Simulation summary

## hcp Ru [P63/mmc], at a temperature of 300 K
DFT-r2SCAN results
cutoff frequency for 50% of the phonon heat transport: 161 cm^-1
cutoff frequency for 90% of the phonon heat transport: 216 cm^-1

## Mg1 Te1 [P63/m], at a temperature of 300 K
r2SCAN+rVV10 results
cutoff frequency for 50% of the phonon heat transport: 28 cm^-1
cutoff frequency for 90% of the phonon heat transport: 95 cm^-1

## Li1 P1 Se4 Zn1 [I-4], at a temperature of 600 K
r2SCAN+rVV10 results
cutoff frequency for 50% of the phonon heat transport: 32 cm^-1
cutoff frequency for 90% of the phonon heat transport: 75 cm^-1

## ferropseudobrookite (FeTi2O5), at a temperature of 300 K
r2SCAN+U results
cutoff frequency for 50% of the phonon heat transport: 72 cm^-1
cutoff frequency for 90% of the phonon heat transport: 261 cm^-1

## N4 Ti3 V1 [Pm-3m], at a temperature of 300 K
DFT-r2SCAN results
cutoff frequency for 50% of the phonon heat transport: 149 cm^-1
cutoff frequency for 90% of the phonon heat transport: 198 cm^-1

## Ho2 S4 Zn1 [Pnma], at a temperature of 600 K
DFT-r2SCAN results
cutoff frequency for 50% of the phonon heat transport: 31 cm^-1
cutoff frequency for 90% of the phonon heat transport: 75 cm^-1

## A15 Mo3Pt, at a temperature of 300 K
DFT-r2SCAN results
cutoff frequency for 50% of the phonon heat transport: 73 cm^-1
cutoff frequency for 90% of the phonon heat transport: 185 cm^-1

## tetragonal PbTiO3, at a temperature of 300 K
DFT-r2SCAN results
cutoff frequency for 50% of the phonon heat transport: 50 cm^-1
cutoff frequency for 90% of the phonon heat transport: 346 cm^-1

## Ba1 P10 Si7 [P1], at a temperature of 600 K
DFT-r2SCAN results
cutoff frequency for 50% of the phonon heat transport: 45 cm^-1
cutoff frequency for 90% of the phonon heat transport: 203 cm^-1

## O1 Zr3 [P6322], at a temperature of 600 K
DFT-r2SCAN results
cutoff frequency for 50% of the phonon heat transport: 90 cm^-1
cutoff frequency for 90% of the phonon heat transport: 153 cm^-1

## ordered Hf0.75Ti0.25O2 [P-1], at a temperature of 600 K
DFT-r2SCAN results
cutoff frequency for 50% of the phonon heat transport: 69 cm^-1
cutoff frequency for 90% of the phonon heat transport: 418 cm^-1

## CrVO3 [R3c], at 600 K
r2SCAN+U results
cutoff frequency for 50% of the phonon heat transport: 119 cm^-1
cutoff frequency for 90% of the phonon heat transport: 277 cm^-1

## B4 Cr1 [Pnnm], at a temperature of 300 K
DFT-r2SCAN results
cutoff frequency for 50% of the phonon heat transport: 186 cm^-1
cutoff frequency for 90% of the phonon heat transport: 346 cm^-1

## PrLuO3 perovskite, at a temperature of 300 K
DFT-r2SCAN results
cutoff frequency for 50% of the phonon heat transport: 48 cm^-1
cutoff frequency for 90% of the phonon heat transport: 222 cm^-1

## Cr3C2 [Pnma], at 600 K
DFT-r2SCAN results
cutoff frequency for 50% of the phonon heat transport: 132 cm^-1
cutoff frequency for 90% of the phonon heat transport: 267 cm^-1

## S1 Se1 Zr1 [P3m1], at a temperature of 600 K
r2SCAN+rVV10 results
cutoff frequency for 50% of the phonon heat transport: 48 cm^-1
cutoff frequency for 90% of the phonon heat transport: 125 cm^-1